Si–O bond-breaking step in the wet etching of SiO2 (modeled by the SiF3-OSiH3 cluster) by CH3COOH(aq), with 3 extra explicit water molecules and 1 M etchant, via an associative route | PBE0-D3(BJ)/SMD//B3LYP-D4 (remark: this method missed its lab check) | ΔG(separated reactants → adduct IM3) at 25 °C 39.5 kJ mol⁻¹ | ΔG(isolated reactants → Si–O cleavage TS4) at 25 °C 57.9 kJ mol⁻¹ | Gibbs free energy change from the separated reactants to the product complex at 25 °C 33.7 kJ mol⁻¹
tetragonal-phase (P4mm) KNbO3(001) with SrO-terminated SrNbO3(001) top and bottom contacts shorted together, 17 cation planes thick, ending in NbO2, cubic perovskite SrNbO3 strained to fit the film, started as one domain, polarity named as it started, at the interface that the polarization points away from | r2SCAN+rVV10 (remark: not checked against measurements; the film split into two opposed domains, so its polarization and field are only means) | interface distance d from the film's terminal cations to the electrode's first atomic layer 2.09 Å | rumpling of the electrode's first atomic plane 0.16 Å | Bader charge summed over the near half of the electrode, per interface area 1.98 e/nm² | average Bader charge per O atom in the film's outermost O layer -1.31 e | height of the film's outermost O atom relative to its last cation plane 0.26 Å
fluorine substituting for oxygen in amorphous indium gallium zinc oxide (In:Ga:Zn = 5:1:3), at an O site with original Zn–O bonds of 1.91 and 1.98 Å and In–O bonds of 2.29 and 2.50 Å | HISS (remark: a learned potential made the glass; not checked against measurements; one site in one model; includes a lasting rearrangement of the glass) | Fermi level, counted upwards from the conduction band minimum, at which the ion takes two electrons and parts into a neutral O vacancy and a distant ion (charge +1) 1.08 eV
Si-H cleavage reaction between the OH⁻ anion and SiGe in aqueous media (cluster model: SiH(GeH3)(OH)-H), extra explicit waters: 3, etchant: 1 M, mechanism: associative, path: alternative to the lowest found | LC-ωPBE-D3(BJ)/SMD//B3LYP-D4 (remark: this method missed its lab check) | Gibbs free energy barrier at 25 °C (largest rise from the reactants or any preceding minimum) 61.8 kJ mol⁻¹
dissociative ionization of gaseous LaCl2(NiPr2) by electron impact to give LaCl2, rearranged NiPr2⁺ and 2 outgoing electrons | r2SCAN-D4//ωB97X-D3(BJ) (remark: not checked against measurements) | 0 K thermochemical limit for the reaction 8.27 eV
16-cation-layer free-standing (110) slab of NaCl-type GaN (Fm-3m), clean surface | LDA on r2SCAN+rVV10 geometries (remark: not checked against measurements; the film's outer layers changed phase) | surface excess energy per unit area relative to the parent crystal, averaged over both sides 0.688 J/m^2 | E − E_bulk(wurtzite, P63mc) 940.0 meV per cation | magnitude of the vacuum-level offset between the two faces 0.00 eV
SiO2 (amorphous, 4.1 surface F per nm²), C atom (bonded to 3 H and N; one of 6 alike) of intact adsorbed HfCp(NMe2)3, surface concentration Γ = 0.69 nm⁻² | r2SCAN ΔSCF on r2SCAN+rVV10 geometries (remark: not checked against measurements; one small patch, and a learned potential made the glass; the surface is metastable, as it has a lower form) | C 1s binding energy shift vs. C bound to 3 H and N in HfCp(NMe2)3 vapor 0.58 eV | initial-state contribution to ΔEB(C 1s), referenced to the C site with one N and 3 H neighbors in Hf(C5H5)(NMe2)3(g) 1.08 eV | C 1s binding energy shift due to final-state effects (reference: C attached to 3 H and one N in an isolated CpHf(NMe2)3 molecule) -0.50 eV
hydroxylated m-ZrO2(-111) (4.5 bridging OH nm⁻²), reaction O-H* + Si2Cl6 → O-Si(SiCl3)Cl2* + HCl (first ligand exchange; SiCl3 = trichlorosilyl), in-plane supercell area of 1.33 nm² | rev-vdW-DF2//r2SCAN+rVV10 (remark: not checked against measurements) | reaction energy from separated reactants to separated products -1.11 eV | ΔE from infinitely separated reactants to infinitely separated products for the best of the sites tested -1.26 eV